[optB88-vdW] Nb: density of states within about 0.2 eV of the Fermi energy = 1.593 states/eV per atom, mean Fermi velocity ⟨v_F⟩ = 5.379 10⁵ m/s
[SCAN] Ba₂BiNbO₆ (space group P4/mmm, tetragonal): density of states within about 0.2 eV of the Fermi energy = 0.108 states/eV per atom